First-principles data

C-doped Σ3 (112)[1-10] symmetric tilt grain boundary of fcc Rh, solute concentration at the boundary of 1 atom/0.71 nm² by GGA-PBEsol (remark: the same calculation in r2SCAN missed its lab check) → segregation energy from an interstitial site in bulk Rh (negative if bound) (most stable site) -0.55 eV